Computed values

When a neutral oxygen vacancy defect (site 3 of 3) in SrCaAl₄O₈ [Imm2] (42-site supercell) is calculated with r2SCAN0, the calculated widest band gap in the vicinity of the Fermi level is 4.980 eV and the calculated HOMO-LUMO gap is 4.980 eV.
We ran DFT (r2SCAN) on CsRbPdSe₂ [Imm2] and found that its calculated widest band gap in the vicinity of the Fermi level is 1.091 eV and its calculated HOMO-LUMO gap is 1.091 eV.
Measurements on undoped MgTiO3 (R-3) find a band gap of 3.7 eV (298 K). We ran HISS on hafnium replacing titanium in geikielite (MgTiO₃) [R3̄] (doped with 12.5% hafnium) and found that its calculated widest band gap in the vicinity of the Fermi level is 6.229 eV and its calculated HOMO-LUMO gap is 6.229 eV.
We ran DFT (PBEsol) on silver replacing zinc in Be₃ZnSe₄ [P4̄3m] (1 out of 8) and found that its calculated widest band gap in the vicinity of the Fermi level is 2.372 eV and its calculated HOMO-LUMO gap is 0.000 eV.